DFT results

Compound & Symmetry & Case & Method & Remark & Result \\
\hline
Fe2HfSn3 & No. 65 & - & DFT-PBEsol & - & volume 19.1 Å³/atom \\
MnAgIn2Te4 & I-42m & - & DFT-PBEsol & - & density of states within about 0.2 eV of the Fermi level 0.356 states/eV per atom; spin polarisation near the Fermi level -75.90 %; shear modulus (Hill average) 10.07 GPa; Young's modulus (Hill average) 27.77 GPa; elastic constant C11 49.53 GPa; elastic constant C12 32.42 GPa \\
C5Nb2Ta2Ti & No. 160 & external pressure of 4 GPa & DFT (r2SCAN) & - & change in volume -1.256 % \\
LaLu2Ni4Zn2 & C2/m & - & MACE-MPA-0 (machine-learned potential) & - & volume 17.9 Å³/atom \\
HT-TiPtGe & Pnma & - & DFT-PBEsol & - & volume 15.3 Å³/atom \\
C4Fe3Mn & No. 25 & at the lattice parameters of MnFe3B4 & DFT-PBEsol & doubtful: a control may not isolate what it is meant to, or may not be quite as described & net moment 0.30 μB/atom \\
As4Ni4Y3 & No. 71 & - & DFT-PBEsol & - & volume 16.7 Å³/atom \\
Sn3Se4Te2 & P3m1 & - & DFT (LDA) & - & calculated band gap 0.00 eV \\
AlGaTe2 & No. 129 & under biaxial strain of -1.5% in the (001) plane, other dimensions fixed & hybrid DFT (HSE06) & doubtful: the k-mesh, or the interpolation on it, may be too coarse & density of states within about 0.2 eV of the Fermi level 0.374 states/eV per atom \\
ReV & No. 11 & +4.5% shear deformation between [010] and [100] & BLYP & - & density of states within about 0.2 eV of the Fermi level 0.647 states/eV per atom; mean Fermi velocity 5.193 10⁵ m/s \\
MnSi2Zr2 & No. 12 & - & MACE-MPA-0 (machine-learned potential) & without LO-TO splitting & top optical phonon 404 cm-1 \\
LaAlO & P4/nmm & -1% biaxial strain in the (001) plane & DFT (r2SCAN) & - & volume 22.2 Å³/atom \\
AsPSc2 & No. 194 & - & optB88-vdW & - & energy of formation -1.49 eV/atom \\
GaNiRhZn & No. 216 & +3.6% (110) biaxial strain & DFT-PBEsol & - & density of states within about 0.2 eV of the Fermi level 0.448 states/eV per atom; mean Fermi velocity 4.988 10⁵ m/s; energy relative to the unstrained cell 23.22 meV/atom; mean in-plane stress, positive in tension 7.813 GPa \\
GeH3Cl & Cmc21 & at 2 GPa & GLLB-SC & doubtful & hole mass (harmonic mean over directions) 1.258 m_e \\
CoMoTi3V3 & No. 42 & - & MACE-MPA-0 (machine-learned potential) & - & transverse speed of sound in a polycrystal 1.870 km/s; elastic Debye temperature 260.4 K \\